Q: What does r²SCAN give for trigonal Ca₃LaZn₈ (P3m1)?
A: The zz component of the La electric-field-gradient tensor in its principal axis system is 2.55 ×10²¹ V/m², the asymmetry parameter of the electric field gradient at La is 0.00, the magnitude of the La quadrupole coupling constant is 12.7 MHz and the highest zero-field quadrupole resonance frequency of the La nuclei is 2.72 MHz.

Q: What does r²SCAN give for monoclinic Ba₂Pd₂Ag (C2/c)?
A: The zz component of the Ba electric-field-gradient tensor in its principal axis system is 9.50 ×10²¹ V/m², the asymmetry parameter of the electric field gradient at Ba is 0.43, the magnitude of the Ba quadrupole coupling constant is 54.2 MHz, the highest zero-field quadrupole resonance frequency of the Ba nuclei is 27.9 MHz, the zz component of the Pd electric-field-gradient tensor in its principal axis system is 12.6 ×10²¹ V/m² and the asymmetry parameter of the electric field gradient at Pd is 0.72.

Q: What does r²SCAN give for hexagonal SrZnAl (P6̄m2)?
A: The zz component of the Sr electric-field-gradient tensor in its principal axis system is -0.50 ×10²¹ V/m², the asymmetry parameter of the electric field gradient at Sr is 0.00, the magnitude of the Sr quadrupole coupling constant is 3.69 MHz, the highest zero-field quadrupole resonance frequency of the Sr nuclei is 0.616 MHz, the zz component of the Zn electric-field-gradient tensor in its principal axis system is 10.4 ×10²¹ V/m² and the asymmetry parameter of the electric field gradient at Zn is 0.00.

Task: estimate the r²SCAN result for monoclinic Y₂Mo₂Ge₂C (C2/m).
Answer: zz component of the Ge electric-field-gradient tensor in its principal axis system 8.69 ×10²¹ V/m², asymmetry parameter of the electric field gradient at Ge 0.30, magnitude of the Ge quadrupole coupling constant 41.2 MHz, highest zero-field quadrupole resonance frequency of the Ge nuclei 6.81 MHz, zz component of the C electric-field-gradient tensor in its principal axis system -3.06 ×10²¹ V/m² and asymmetry parameter of the electric field gradient at C 0.48